Calculated properties

* vanadium carbide (V3C) (space group Pmmn), neutral vanadium-site vacancy (v_V) (15-fold site), in the carbon-rich limit, using a cell of 32 atoms: PBEsol E_form 3.14 eV
* Cu2Zr2GeSiAs2 (space group P-4m2), neutral zirconium-site vacancy (V_Zr), 32-atom cell, μi = μi(pure element): PBEsol E_form 4.02 eV